Calculated properties

interfacial diffusion of Mo at the Rh(111)/α-Al$_{2}$O$_{3}$(0001) coincidence interface with Al termination, commensurate 3:1 interface supercell, rotated 30°, Al$_{2}$O$_{3}$ strained -2.2%/-2.2% / RPBE (remark: the same calculation in r2SCAN missed its lab check; an idealized interface; the cell's two interfaces act on each other across the thin layer) / energy barrier for migration along [$\bar{1}$01] of the pair formed by Mo on a Rh site and a Rh vacancy 1.79 eV / energy barrier for migration along [1$\bar{2}$1] of the pair formed by Mo on a Rh site and a Rh vacancy 1.79 eV